Simulation summary

crystal; symmetry; case; method; Ti-N bond length (most elongated bond of this type) under a tensile strain of 0% [angstrom]; Ti-N bond length (most elongated bond of this type) under a tensile strain of 1% [angstrom]; Ti-N bond length (most elongated bond of this type) under a tensile strain of 2.5% [angstrom]; Ti-N bond length (most elongated bond of this type) under a tensile strain of 5% [angstrom]; Ti-N bond length (most elongated bond of this type) under a tensile strain of 7.5% [angstrom]; Ti-N bond length (most elongated bond of this type) under a tensile strain of 10% [angstrom]
TiN (titanium nitride); No. 225; stretched along [210], otherwise unconstrained; DFT (r2SCAN); 2.116; 2.130; 2.153; 2.192; 2.235; 2.280